Computed values

crystal & symmetry & method & vibrational contribution to the free energy at 50 K [meV/atom] & vibrational contribution to the free energy at 100 K [meV/atom] & vibrational contribution to the free energy at 200 K [meV/atom] & vibrational contribution to the free energy at 298 K [meV/atom] & vibrational contribution to the free energy at 600 K [meV/atom] & vibrational contribution to the free energy at 1000 K [meV/atom] \\
\hline
Fe4O5 & Cmcm & r2SCAN+U & 60 & 59 & 50 & 34 & -54 & -226 \\
ordered SrTe0.5Se0.5 & R-3m & r2SCAN+rVV10 & 19 & 13 & -14 & -53 & -217 & -495 \\